crystal  space group  method  lowest ω_opt(Γ) (< 0 if imaginary) [cm⁻¹]
orthorhombic Mo3TaTi  Fmm2  EAM (force field)  66.82
orthorhombic Ca2CdSbBi  Cmc21  DFT (r2SCAN)  41.64
tetragonal CuNiZrSi2  I-4m2  DFT (PBEsol)  165.3
tetragonal Ag4Sr  I4/mmm  PET-OMAD-S (machine-learned potential)  62.16
monoclinic HgP2  Cm  PET-OMat-S (machine-learned potential)  17.41
trigonal TeAsCl  P3m1  PET-MAD-S 1.6+D3(BJ) (machine-learned potential)  83.10
tetragonal La4CaTe5  I4/mmm  PET-MAD-S 1.6 (machine-learned potential)  21.31
SrPdZnSn2  P4/nmm  MACE-MPA-0 (machine-learned potential)  26.36